Calculated properties

ordered Ga0.5Al0.5P0.5Sb0.5 in P3m1, trigonal
functional: PET-OMat-S (machine-learned potential)
K_0: 58 GPa

hexagonal-diamond Ge in P6_3/mmc, hexagonal
functional: PBE
K_0: 60 GPa
experiment: Ge (diamond, Fd-3m): bulk modulus = 75 GPa (300 K)

MgPbSSe in R3m, rhombohedral
functional: PET-OMat-S (machine-learned potential)
K_0: 37 GPa

CoRuSi2Ge2 in R-3m
functional: PET-OMat-S (machine-learned potential)
K_0: 142 GPa

HgLi2I4 in I-4, tetragonal
functional: revPBE+D3(BJ)
K_0: 18 GPa

Pt in Fm-3m, cubic
functional: SCAN
K_0: 295 GPa
experiment: bulk modulus = 277 GPa (fcc)

BN in P-6m2, started as P-6m2
functional: rev-vdW-DF2
K_0: 140 GPa
experiment: BN (zincblende, F-43m): bulk modulus = 382 GPa (angle-dispersive XRD)

NaScBi2Sb2 in Amm2
functional: PET-MAD-S 1.6 (machine-learned potential)
K_0: 33 GPa